## Co4Fe3Ge2 in P-3m1
Meep, on r²SCAN results
wire-grid extinction ratio at 193 nm: 26.0 dB
wire-grid transmittance at 193 nm: 28 %

## GaS in R-3m
r2SCAN results
electronic permittivity by r2SCAN: 5.87
experimental value: GaS (hexagonal, P63/mmc): electronic permittivity = 6.7 (in the basal plane)

## alpha-LaB3O6
HSE06 results
calculated band gap: 7.40 eV

## AuSr2N in Cmcm
r2SCAN results
spin polarisation of the current, negative for the minority spin: 0.00 %
lowest plasma frequency of any direction: 0.40 eV
highest plasma frequency of any direction: 1.07 eV
resistivity times mean free path: 240.3 10⁻¹⁶ Ω m²
resistivity times mean free path, along the best axis: 160.1 10⁻¹⁶ Ω m²
resistivity times mean free path, along the worst axis: 774.3 10⁻¹⁶ Ω m²